Computed values

formula	space group	theory	reflectivity for light of wavelength 450 nm [%]	reflectivity for light of wavelength 550 nm [%]	reflectivity for light of wavelength 633 nm [%]	reflectivity for light of wavelength 650 nm [%]
Cu3Ag	Pmmm, orthorhombic	DFT (r2SCAN)	59	67	77	80
La4GaSiN	Cmcm, orthorhombic	DFT (r2SCAN)	43	46	45	45
Rh3Ir4	I4/mmm	DFT (r2SCAN)	77	79	78	78
Ba3Pd4Bi2	C2/m, monoclinic	r²SCAN+rVV10	40	43	44	44
SrAg2Ga6	Immm, orthorhombic	DFT (r2SCAN)	59	62	61	61
Hf2CuAl3	P6_3/mmc, hexagonal	DFT (r2SCAN)	51	54	54	54
LaAu3Al3	Pmmn, orthorhombic	DFT (r2SCAN)	50	50	56	57
α-ZrSi	Pnma	DFT (r2SCAN)	44	48	52	53